* ZrTa2C3 (P-3m1), (10-10) surface plane, slab thickness = 8.3 Å: vdW-DF-cx vacuum work function 4.14 eV
* NiAs-type titanium monoarsenide, (11-20) surface plane, slab thickness = 5.4 Å: DFT (PBEsol) mean nearest-neighbor separation 2.489 Å, extent of the slab's atomic coordinates along the surface normal 3.713 Å, minimum distance between any two atoms 2.463 Å
* YVAl6 (I4mm), (1 0 0) surface plane, slab thickness = 10.0 Å: DFT (PBEsol) D(E) averaged from about 0.2 eV below to about 0.2 eV above EF 0.545 states/eV per atom
* Mg4GeSiO8 (P3m1), neutral Si-on-Mg antisite (site 2 of 2), 28-atom cell, from the pure elements: DFT (PBEsol) defect formation energy 5.12 eV